DFT results

Q: What does DFT-r2SCAN give for 6H-Ba3SmRu2O9 (remark: 4f levels left out)?
A: The calculated E_gap is 0.58 eV.

Q: What does DFT-r2SCAN give for orthorhombic Ag4Se2F (space group Cmcm, #63)?
A: The mean atoms-in-molecules (AIM) basin volume for Ag is 18.6 Å^3, the mean atoms-in-molecules (AIM) basin volume for Se is 23.7 Å^3 and the mean atoms-in-molecules (AIM) basin volume for F is 12.1 Å^3.

Task: estimate the r²SCAN+rVV10 result for triclinic C6H9Cl3N2O5Sn (space group P-1, #2).
Answer: n(Sn 5p) per atom summed over filled states 1.0, Sn 5p-band center vs. VBM (occupied states) -4.63 eV, n(C 2p) per atom summed over filled states 2.5, C 2p-band center vs. VBM (occupied states) -5.24 eV, n(O 2p) per atom summed over filled states 4.7 and O 2p-band center vs. VBM (occupied states) -4.13 eV

Task: estimate the DFT-r2SCAN result for Sc3Zn4Sn2 (space group C2/m).
Answer: L* (CIELAB colour) 75, a* (CIELAB colour) 3, CIE 1976 b* coordinate 2 and metric chroma C*_ab 3

Task: estimate the DFT-r2SCAN result for NaTl(BH4)2 (space group R-3m).
Answer: calculated lowest direct bandgap including spin-orbit interaction 4.63 eV

Task: estimate the DFT-r2SCAN result for monoclinic Ac(CN2)Cl (space group P21/m, #11).
Answer: nearest-neighbour bond length d(C–N) 1.21 Å, nearest-neighbour bond length d(Ac–N) 2.65 Å and nearest-neighbour bond length d(Ac–Cl) 3.16 Å

Task: estimate the DFT-r2SCAN result for TiTa6Ru2 (space group C2/m).
Answer: unscreened intraband plasma energy 4.88 eV, minimum unscreened plasma energy over polarizations 4.16 eV, ħω of the lowest plasmon 15.54 eV, percentage of solar radiation absorbed by an opaque slab 37 %, luminous transmittance of a 10 nm thick film 14 % and width of the hyperbolic region 0.00 eV

Q: What does r²SCAN+rVV10 give for trigonal CaLa2Se3 (space group P-3m1, #164)?
A: The second-order elastic constant C11 is 109 GPa, the second-order elastic constant C12 is 35.2 GPa, the second-order elastic constant C13 is 50.9 GPa, the second-order elastic constant C33 is 97.0 GPa, the second-order elastic constant C44 is 54.5 GPa and the second-order elastic constant C14 is 21.5 GPa.

Task: estimate the r²SCAN+rVV10 result for orthorhombic Ca4BiNTe (space group Cmcm, #63).
Answer: mean atoms-in-molecules (AIM) basin volume for Ca 14.5 Å^3, mean atoms-in-molecules (AIM) basin volume for Bi 55.4 Å^3, mean atoms-in-molecules (AIM) basin volume for N 19.2 Å^3 and mean atoms-in-molecules (AIM) basin volume for Te 50.7 Å^3

Q: What does r²SCAN+U give for olivine MnFeSiO4?
A: The n(O 2p) per atom summed over filled states is 5.2 and the O 2p-band center vs. VBM (occupied states) is -4.49 eV.

Q: What does r²SCAN shifted to the HSE06 gap give for orthorhombic Rb5ScO4 (space group Pmmn, #59)?
A: The long-wavelength limit of the optical refractive index n_∞ is 1.69, the optical dielectric constant is 2.87, the refractive index at a wavelength of 589 nm is 1.73, the optical birefringence (λ → ∞) is 0.024, the double refraction for 589 nm light is 0.028 and the Abbe value is 27.

Q: What does r²SCAN+rVV10 give for orthorhombic RaAg2GeSe4 (space group I222, #23)?
A: The m_e* is 0.42 mₑ.

Q: What does r²SCAN+rVV10 give for Ba2In5P5 (space group Pnma)?
A: The heat of formation is -0.70 eV/atom.

Q: What does DFT-r2SCAN give for monoclinic NiPd8Pt2 (space group C2/m, #12)?
A: The heat of formation is -0.02 eV/atom.

Task: estimate the DFT-r2SCAN result for monoclinic LiSb3O8 (space group P21/c, #14).
Answer: average net Bader charge per Li atom 0.91 e, average net Bader charge per Sb atom 3.11 e and average net Bader charge per O atom -1.28 e

Task: estimate the DFT-r2SCAN result for orthorhombic V3WFe2 (space group Cmmm, #65).
Answer: nearest-neighbour bond length d(V–Fe) 2.55 Å and nearest-neighbour bond length d(V–W) 2.58 Å